1. SiH3SiH2SiH2 on Ni-terminated δ-Ni2Si(100), indexed with b < a < c: rev-vdW-DF2 (remark: an adsorbate has partly split) d(Si_ads–Ni_surf), shortest 2.25 Å, shortest bond from adsorbate Si to surface Si 2.77 Å, d(H_ads–Ni_surf), shortest 1.54 Å, length of the longest Si-H bond within the adsorbed species 1.80 Å, longest Si-Si bond length in the adsorbate 2.93 Å